Computed values

Calculations on AlInI6O18 [P3] with MS2 (remark: doubtful: it includes the strain energy of another functional's geometry) yield an excess enthalpy over a mechanical mixture of P63 AlI<sub>3</sub>O<sub>9</sub> and P63 InI<sub>3</sub>O<sub>9</sub> of 0.677 meV atom⁻¹.